Crystal; Symmetry; System; Theory; Remark; Result
gaseous Rh(MeCp)(C2H4); -; name: (ethylene)(methylcyclopentadienyl)rhodium; binary-encounter-Bethe (BEB) theory on G0W0 levels//ωB97X-D3(BJ); not checked against measurements; "total electron-impact ionization cross section at 8 eV 0.338 Å²; total electron-impact ionization cross section at 10 eV 1.64 Å²; total electron-impact ionization cross section at 12 eV 3.49 Å²; total electron-impact ionization cross section at 15 eV 6.82 Å²; total electron-impact ionization cross section at 20 eV 12.9 Å²; total electron-impact ionization cross section at 30 eV 21.4 Å²"
non-crystalline La2O3; -; reaction La-O + HBr → La-Br + H-O of one molecule with one La-O bond, at one 2.46 Å bond picked as typical, with the attacked La bonded to 7 O, and the leaving O to 4 La at angles of 104°, 106° and 135° to the bond; rev-vdW-DF2 on r²SCAN+rVV10 geometries; "the same calculation in r2SCAN+rVV10 missed its lab check on reaction energies; a learned potential made the glass; other bonds change too; the search is unsure in glasses with a metal; the molecule falls apart with no barrier; the attacked bond doesn't fully break; includes a lasting rearrangement of the glass"; reaction energy (from the free gas and the empty glass, negative if favourable) -0.96 eV
amorphous Al2O3 film with TiN(001) top and bottom electrodes and 5.2 × 10¹⁴ cm⁻² of extra oxygen; -; "N atom (bonded to 6 Ti at 2.10 to 2.17 Å; 3.0 Å from the defect's centre; 2.1 Å into the electrode from the electrode's outer plane) at O on N's site (4.3 Å into the electrode from the electrode's outer plane) in a stack"; PBEsol ΔSCF on r²SCAN geometries; "atoms' shifts narrowly missed their lab check; one small model of the interface; the stack has a lower, rebuilt form"; "core-level N 1s binding-energy shift (relative to the same atom without the defect) 0.11 eV; initial-state part of the N 1s shift (relative to the same atom without the defect) 0.08 eV; final-state (screening) part of the N 1s shift (relative to the same atom without the defect) 0.03 eV"
MgO; Fm-3m; Li on Mg's site next to N on O's site, charge +3, spin 1/2, about Cs symmetry, nucleus: Mg with 6 O at 2.03 to 2.38 Å, 3.3 Å from the atom with the most spin, mean of 2 alike; r²SCAN on HSE06 geometries; -; "quadrupole coupling eQVzz/h of ²⁵Mg 7.64 MHz; net spin on the atom (in its Voronoi cell) 0.003 electrons"
vacant O site in amorphous In–Si–Zn oxide (In:Si:Zn = 3:1:2); -; -; HISS; "a learned potential made the glass; leaves out levels buried in the valence band; some of its traps are shallow in r2SCAN, and may ionise in a larger cell"; standard deviation over sites of the filled Kohn-Sham defect level (charge 0) 0.47 eV
4H-SiC; P63mc; Ga on Si's site next to Mg on Si's site, 4H polytype, charge -1, spin 1, on the hexagonal site of Si and the quasi-cubic site of Si, about C1 symmetry, nucleus: Si with 4 C at 1.81 to 1.89 Å, 1.81 Å from the atom with the most spin; HSE06; "the ground state is unsure; the isotropic part lacks core polarization"; "principal ²⁹Si hyperfine value (smallest in size) 15.8 MHz; principal ²⁹Si hyperfine value (middle in size) 16.6 MHz; principal ²⁹Si hyperfine value (largest in size) 17.4 MHz"
reaction O2* → 2 O* on Ru(10-15) precovered with 2.2 tmm per nm²; -; 1.35 nm² cell, tmm: trimethylenemethane; rev-vdW-DF2; "this method missed its lab check on clean surfaces' barriers; counts from the reactant's rearranged layer; the search may have missed a lower arrangement of the layer; no saddle was found on the path; the clean surface's value is doubtful"; energy of the proposed path's top less that on the clean surface, both relative to the gas -0.18 eV
amorphous oxide of In and Ga in the atomic ratio 1:5; -; "O atom (bonded to 2 In and 2 Ga; 2.80 Å from the defect) at interstitial H (charge +1; as a hydroxyl; nearest metals Ga at 2.5 Å, In at 2.6 Å, Ga at 2.6 Å, Ga at 2.7 Å and In at 2.8 Å)"; LAK on r²SCAN geometries; "such values missed their lab check; a learned potential made the glass"; quadrupole coupling C_Q of ¹⁷O -2.47 MHz
α-Al2O3; R-3c; interstitial Ta, charge 0, spin 1/2, about C1 symmetry, nucleus: Ta with 6 O at 2.16 to 2.22 Å and 2 Al at 2.31 Å, part of the defect and with the most spin; DD-PBE0 on HSE06 geometries; -; net spin on the atom (in its Voronoi cell) 0.681 electrons
wurtzite AlN; -; Ir_{Al} defect, charge +1, spin 1/2, about C1 symmetry; HSE06; -; "net spin on all the Al atoms 0.07 electrons; net spin on all the Ir atoms 0.57 electrons; net spin on all the N atoms 0.36 electrons"
Gd-for-Ga substitution at the (21-30) 180° domain wall of wurtzite-structure GaN; -; an IDB* with a kink every 2½ cells, whose step moves those kinks, charge 0, one defect per 87 Å² of wall; LDA on r²SCAN+rVV10 geometries; not checked against measurements; "barrier for the wall to step through the defect (easier direction) 0.835 eV; barrier for the wall to step through the defect (harder direction) 0.850 eV; highest overall climb for the wall to pass the defect (easier direction) 1.300 eV; highest overall climb for the wall to pass the defect (harder direction) 1.392 eV; barrier for the same area of wall without the defect 1.146 eV"
cubic Ir; Fm-3m; (111) cleavage through a layer of interstitial H, 5.21 H per nm² or 1 per 3 primitive cells of the plane, neutral cell, cut between atomic planes 2.22 Å apart; RPBE on rescaled r²SCAN geometries; not checked against measurements; relaxed work of separation (both faces together) 2.95 J/m²
V_W in the near-interface region of amorphous HfO2 on a WS2 monolayer; -; 3.1 Å into the monolayer WS2 from interface 2, at a site bonded to 6 S; HISS; "one site in one model; a metastable level in HSE06; the carrier is trapped on other atoms nearby; not converged with the cell's size; the same calculation in HSE06 missed its lab check"; transition level above valence band of monolayer WS2 (+1/0) 0.82 eV
amorphous phase of In-Ga-Zn-O with 1:4:1 cation stoichiometry; -; "O atom (bonded to 3 Ga; 1.99 Å from the defect) at interstitial H (charge +1; as a hydroxyl; nearest metals Ga at 2.4 Å, Ga at 2.4 Å, Ga at 2.8 Å, Zn at 3.0 Å and Ga at 3.1 Å)"; r2SCAN; "not checked against measurements; a learned potential made the glass; without the cell's charged background, about 0.2 eV higher per unit of positive charge; with the core hole its sign may differ"; "initial-state O 1s binding-energy shift (relative to its element's mean in the defect-free film) 0.04 eV; initial-state O 1s binding-energy shift (relative to the same atom without the defect) 0.34 eV"
forward step Ta(N(CH3)2)5(NH3)* → Ta(N(CH3)2)5(NH2)* + H* over ε-phase TaN(10-11), N-terminated; -; -; harmonic transition-state theory on r²SCAN+rVV10//rev-vdW-DF2; "the same calculation in rev-vdW-DF2 missed its lab check on barriers; further bonds break past the saddle"; "log10 of the forward rate constant in s⁻¹ (200 °C) 3.8; log10 of the forward rate constant in s⁻¹ (300 °C) 5.4; log10 of the forward rate constant in s⁻¹ (400 °C) 6.5; log10 of the backward rate constant in s⁻¹ (300 °C, per site at unit coverages) -13.0"
monoclinic Ga2O3; -; Li_{Ga}-H_{i} complex, on the Ga site with 4 O neighbours at a mean 1.84 Å, net spin 1 μB at charge 0 and 0 μB at charge -1; HSE06; "the carrier changes its orbital on the way; the host also self-traps holes; from an extrapolated curve; such barriers missed their lab check, and real ones can be far lower"; classical capture barrier from the configuration-coordinate curves (hole capture at charge -1) 0.01 eV